First-principles data

A Bi-on-Si substitution in CaF2-type nickel disilicide (1 in 16) was studied in DFT (PBEsol) (remark: doubtful: it includes the strain energy of another functional's geometry), where its substitution energy E_sub equals 3.05 eV.
A Ta-on-Nb substitution in fergusonite yttrium niobate (1 in 4) was studied in DFT-LDA (remark: doubtful: it includes the strain energy of another functional's geometry), where its substitution energy E_sub equals -0.69 eV.
Within DFT-LDA, I substituting for S in WMoSTe3 [P3m1] (1 in 4) (remark: doubtful: it includes the strain energy of another functional's geometry) is found to have a substitution energy E_sub of 1.13 eV.
Within DFT (PBEsol), a Mo-on-Ta substitution in ordered Ta0.5Nb0.5C [P3m1] (1 in 9) is found to have a substitution energy E_sub of 0.05 eV.